Computed values

Compound; Symmetry; Case; lab value; Method; Theoretical E_gap [eV]
chalcopyrite CdSnAs₂; I-42d; ε_biax = -1.5% in the (001) plane; unstrained CdSnAs2 (chalcopyrite, I-42d): band gap = 0.26 eV (0 K); sX-LDA; 0.25